* Pt$_{3}$BBi (C2/m, monoclinic): r²SCAN nearest-neighbour Pt–B distance 2.17 angstrom, nearest-neighbour Pt–Bi distance 2.84 angstrom
* BaZnS$_{2}$ (Pnma, orthorhombic): r²SCAN+rVV10 nearest-neighbour Zn–S distance 2.33 angstrom, nearest-neighbour Ba–S distance 3.15 angstrom
* KInH (R$\bar{3}$m, rhombohedral): r²SCAN+rVV10 nearest-neighbour In–H distance 1.92 angstrom, nearest-neighbour K–H distance 2.71 angstrom
* HfTi$_{2}$Ni$_{4}$As$_{4}$ (Pm, monoclinic): r²SCAN nearest-neighbour Ni–As distance 2.34 angstrom, nearest-neighbour Ti–As distance 2.49 angstrom, nearest-neighbour Hf–As distance 2.68 angstrom
* CdVCl4 (C2/m): r²SCAN+U+rVV10 nearest-neighbour V–Cl distance 2.50 angstrom, nearest-neighbour Cd–Cl distance 2.61 angstrom
* Tl2MnI5 (P1): r²SCAN+U+rVV10 nearest-neighbour Mn–I distance 2.68 angstrom, first-neighbor distance r(I–I) 3.28 angstrom, nearest-neighbour Tl–I distance 3.35 angstrom
* BaSrGaSi (Amm2, orthorhombic): r²SCAN nearest-neighbour Ga–Si distance 2.58 angstrom, nearest-neighbour Sr–Ga distance 3.34 angstrom, nearest-neighbour Ba–Si distance 3.40 angstrom
* HfVZn$_{4}$ (F$\bar{4}$3m, cubic): r²SCAN first-neighbor distance r(Zn–Zn) 2.52 angstrom, nearest-neighbour Hf–Zn distance 2.95 angstrom, nearest-neighbour V–Zn distance 2.95 angstrom
* RbCuC$_{2}$ (P4$_{2}$/mmc, tetragonal): r²SCAN first-neighbor distance r(C–C) 1.25 angstrom, nearest-neighbour Cu–C distance 1.82 angstrom, nearest-neighbour Rb–C distance 3.27 angstrom
* CoSi$_{2}$ (cobalt disilicide) (Cmce, orthorhombic): r²SCAN nearest-neighbour Co–Si distance 2.31 angstrom
* C$_{8}$H$_{18}$N$_{2}$S (P$\bar{1}$, triclinic): r²SCAN+rVV10 nearest-neighbour C–H distance 1.09 angstrom, nearest-neighbour C–N distance 1.47 angstrom, nearest-neighbour N–S distance 1.53 angstrom
* Sc$_{4}$IrAg$_{3}$ (P4/mmm, tetragonal): r²SCAN nearest-neighbour Sc–Ir distance 2.81 angstrom, nearest-neighbour Sc–Ag distance 2.93 angstrom
* HgCrBr$_{3}$ (R$\bar{3}$, rhombohedral): r²SCAN+U+rVV10 nearest-neighbour Cr–Br distance 2.51 angstrom, first-neighbor distance r(Hg–Hg) 3.64 angstrom
* SrNb$_{3}$O$_{7}$N (Cm, monoclinic): r²SCAN nearest-neighbour Nb–O distance 1.78 angstrom, nearest-neighbour Nb–N distance 1.94 angstrom, nearest-neighbour Sr–O distance 2.56 angstrom
* Ca$_{3}$TiTa$_{3}$N$_{8}$ (R$\bar{3}$m, rhombohedral): r²SCAN nearest-neighbour Ti–N distance 2.10 angstrom, nearest-neighbour Ta–N distance 2.11 angstrom, nearest-neighbour Ca–N distance 2.40 angstrom
* Pd$_{15}$AgBi$_{4}$ (P4/mmm, tetragonal): r²SCAN nearest-neighbour Pd–Bi distance 2.77 angstrom, nearest-neighbour Pd–Ag distance 2.81 angstrom, first-neighbor distance r(Pd–Pd) 2.81 angstrom
* CsAlSnF$_{6}$ (Cm, monoclinic): r²SCAN nearest-neighbour Al–F distance 1.74 angstrom, nearest-neighbour Sn–F distance 2.22 angstrom, nearest-neighbour Cs–F distance 2.98 angstrom
* Hf$_{4}$TiZn (P4/mmm, tetragonal): r²SCAN nearest-neighbour Hf–Zn distance 2.89 angstrom, nearest-neighbour Hf–Ti distance 3.04 angstrom
* Ti3AuN (Pm-3m): r²SCAN nearest-neighbour Ti–N distance 2.06 angstrom, nearest-neighbour Ti–Au distance 2.91 angstrom
* YSc2As (Cmcm): r²SCAN nearest-neighbour Sc–As distance 2.79 angstrom, nearest-neighbour Y–As distance 2.99 angstrom
* Mg$_{3}$IrPt$_{2}$ (Cmmm, orthorhombic): r²SCAN nearest-neighbour Mg–Ir distance 2.67 angstrom, nearest-neighbour Mg–Pt distance 2.68 angstrom
* Rb$_{3}$CuCl$_{4}$ (Pmn2$_{1}$, orthorhombic): r²SCAN+rVV10 nearest-neighbour Cu–Cl distance 2.23 angstrom, nearest-neighbour Rb–Cl distance 3.13 angstrom
* K$_{2}$NpO$_{2}$Br$_{4}$ (C2/m, monoclinic): r²SCAN+U nearest-neighbour Np–O distance 1.74 angstrom, nearest-neighbour Np–Br distance 2.83 angstrom, nearest-neighbour K–Br distance 3.42 angstrom
* NaCeCuCl$_{6}$ (C2/c, monoclinic): r²SCAN+rVV10 nearest-neighbour Cu–Cl distance 2.38 angstrom, nearest-neighbour Ce–Cl distance 2.65 angstrom, nearest-neighbour Na–Cl distance 2.72 angstrom